HSE06-D3(BJ)//r²SCAN+rVV10 gives 1,3-dimethylimidazol-2-ylidene adsorbed on SiOCH, modeled as methylated amorphous SiO<sub>2</sub> with 2.8 Si-CH<sub>3</sub> and 1.4 OH per nm² (in-plane cell area 1.45 nm²) (remark: not checked against measurements; one patch of a glass that a learned potential made; the slab may have a lower form) an energy change on adsorption of the intact molecule (negative if bound) of -1.31 eV.

ωB97M-V//r²SCAN+rVV10 gives tetrakis(dimethylamido)molybdenum adsorbed on β-Si3N4(0001) with 6.0 OH and 6.0 NH per nm² (1.50 nm² cell) (remark: not checked against measurements; the slab has a lower form) an energy change on adsorption of the intact molecule (negative if bound) of -0.87 eV.

optB88-vdW//r²SCAN+rVV10 gives HfI4 adsorbed on a full inhibitor layer of trimethoxy(propyl)silane (bound by Si(nPr)(OMe)3 → SiC6H15O3* + ½ H2; 1.9 per nm²) on clean Ru(0001) (in-plane cell area 1.57 nm²) (remark: not checked against measurements) an energy change on adsorption of the intact molecule (negative if bound) of -0.85 eV.

rev-vdW-DF2//r²SCAN+rVV10 gives bis(ethylbenzene)molybdenum adsorbed on a full inhibitor layer of butanethiol (bound by BuSH → C4H9* + S* + ½ H2; 2.7 per nm²), less one molecule per cell, on clean W(110) (in-plane cell area 1.48 nm²) (remark: not checked against measurements; a structure isn't fully relaxed) an energy change on adsorption of the intact molecule (negative if bound) of -1.07 eV.